Q: What does r²SCAN+rVV10 give for P-copper(I) tetrathiomolybdate (temp. 600 K)?
A: The wavenumber below which modes carry 50% of the heat in a polycrystal with 100 nm grains is 61 1/cm and the wavenumber below which modes carry 90% of the heat in a polycrystal with 100 nm grains is 130 1/cm.